First-principles data

HSE06+D3 gives 3R-GaSe (uniaxial strain ∥ [112̄0]: +1.6%) a mean transverse strain of -0.187 %.
r²SCAN+rVV10 predicts that Sn2S3 in C2/m has a highest zone-centre vibration of the computed cell of 337.6 cm⁻¹.